First-principles data

We ran DFT (PBEsol) on Mo3Ti3C4Si2 (space group P3m1) (biaxial ε∥ = +0.8%, (0001) plane) and found that its cell parameter a is 3.064 Å, its lattice constant c is 17.38 Å, its theoretical density is 6.296 g/cm^3, its mean nearest-neighbour distance is 2.192 Å, its shortest Ti–X distance (X in the first shell) is 2.088 Å and its longest Ti bond length in the first coordination shell is 2.183 Å. We ran r2SCAN+D3(BJ) on tin tetrachloride (space group P2/c) (biaxial ε∥ = +0.8%, (001) plane) and found that its cell parameter a is 6.357 Å, its length of lattice vector b is 7.250 Å, its lattice constant c is 6.175 Å, its theoretical density is 3.217 g/cm^3, its mean nearest-neighbour distance is 2.396 Å and its shortest Cl–X distance (X in the first shell) is 2.322 Å. When CoFe2Mn (space group C2/m) is calculated with DFT (PBE), the cell parameter a is 8.525 Å, the length of lattice vector b is 4.011 Å, the lattice constant c is 5.659 Å, the theoretical density is 8.209 g/cm^3, the mean nearest-neighbour distance is 2.446 Å and the lattice parameter β (conventional cell) is 109.4 deg. We ran r2SCAN meta-GGA on HfZrN2 (space group C2) and found that its cell parameter a is 5.569 Å, its length of lattice vector b is 9.671 Å, its lattice constant c is 5.569 Å, its theoretical density is 10.49 g/cm^3, its mean nearest-neighbour distance is 2.244 Å and its lattice parameter β (conventional cell) is 109.5 deg. When VZrSiGe (space group Pmm2) is calculated with DFT (PBEsol), the cell parameter a is 3.615 Å, the length of lattice vector b is 7.318 Å, the lattice constant c is 4.837 Å, the theoretical density is 6.304 g/cm^3, the mean nearest-neighbour distance is 2.561 Å and the shortest Ge–X distance (X in the first shell) is 2.510 Å. When SnZrS3Se (space group P3m1) is calculated with PBE+D3(BJ), the cell parameter a is 3.678 Å, the lattice constant c is 11.78 Å, the theoretical density is 4.634 g/cm^3, the mean nearest-neighbour distance is 2.590 Å, the shortest Sn–X distance (X in the first shell) is 2.584 Å and the longest Sn bond length in the first coordination shell is 2.586 Å. We ran DFT (PBE) on Cr2LaBO6 (space group R32) and found that its cell parameter a is 5.062 Å, its lattice constant c is 14.45 Å, its theoretical density is 5.434 g/cm^3, its mean nearest-neighbour distance is 1.748 Å, its shortest B–X distance (X in the first shell) is 1.446 Å and its longest B bond length in the first coordination shell is 1.446 Å. We ran DFT (PBE) on NdMn2Si3 (space group I4/mmm) and found that its cell parameter a is 3.998 Å and its lattice constant c is 25.45 Å. We ran DFT (PBEsol) on SrHfRu4Si4 (space group C2/m) (-1.6% biaxial strain in the (010) plane) and found that its cell parameter a is 10.14 Å, its length of lattice vector b is 4.188 Å, its lattice constant c is 8.160 Å, its theoretical density is 8.193 g/cm^3, its mean nearest-neighbour distance is 2.454 Å and its shortest Hf–X distance (X in the first shell) is 3.023 Å. When TaNb2C3 (space group Immm) (+1.5% biaxial strain in the (001) plane) is calculated with DFT (PBE), the cell parameter a is 3.218 Å, the length of lattice vector b is 4.542 Å, the lattice constant c is 9.436 Å, the theoretical density is 9.698 g/cm^3, the mean nearest-neighbour distance is 2.246 Å and the shortest Ta–X distance (X in the first shell) is 2.236 Å. We ran DFT (PBE) on CuNi2Co (space group R3m) and found that its cell parameter a is 2.497 Å, its lattice constant c is 24.73 Å, its theoretical density is 8.947 g/cm^3, its mean nearest-neighbour distance is 2.478 Å, its shortest Ni–X distance (X in the first shell) is 2.459 Å and its longest Ni bond length in the first coordination shell is 2.536 Å. We ran DFT (PBEsol) on YInN2 (space group P-3m1) (at 8 GPa) and found that its cell parameter a is 3.334 Å, its lattice constant c is 16.05 Å, its theoretical density is 7.472 g/cm^3, its mean nearest-neighbour distance is 2.339 Å, its shortest In–X distance (X in the first shell) is 2.323 Å and its longest In bond length in the first coordination shell is 2.325 Å. We ran r2SCAN meta-GGA on ZnPbSSe (space group P4/mmm) and found that its cell parameter a is 3.988 Å, its lattice constant c is 5.810 Å, its theoretical density is 6.895 g/cm^3 and its mean nearest-neighbour distance is 2.820 Å. When FeZr4P (space group P4/mcc) is calculated with DFT (PBE), the cell parameter a is 6.371 Å and the lattice constant c is 5.539 Å. When Zr3La4O12 (space group R-3) is calculated with DFT (PBE), the cell parameter a is 5.858 Å, the lattice constant c is 26.95 Å, the theoretical density is 6.353 g/cm^3, the mean nearest-neighbour distance is 2.158 Å, the shortest O–X distance (X in the first shell) is 2.066 Å and the longest O bond length in the first coordination shell is 2.432 Å. We ran DFT (PBEsol) on Fe2CoNi (space group I-4m2) (-1.2% uniaxial strain along [110]) and found that its cell parameter a is 3.445 Å, its lattice constant c is 7.254 Å, its theoretical density is 8.848 g/cm^3, its mean nearest-neighbour distance is 2.422 Å, its shortest Co–X distance (X in the first shell) is 2.422 Å and its longest Co bond length in the first coordination shell is 2.501 Å.